Compound; Symmetry; Case; Theory; Remark; Result
ordered In0.8Al0.2P; R3m, no. 160; -; GGA-PBEsol; -; volume per atom 24 Å3/atom
CrNb2CN2; Immm, no. 71; (010) biaxial strain, ε = +3%; LDA (VWN); -; calculated VBM–CBM gap 0.0 eV
zinc indium selenide; P-42m, no. 111; -; PET-OMAD-S (machine-learned potential); -; formation energy -0.6 eV atom⁻¹
eta-AuSn4; Ccce, no. 68; +1.6% [100] uniaxial strain; r2SCAN+SOC; doubtful; strain energy per atom 1.209 meV per atom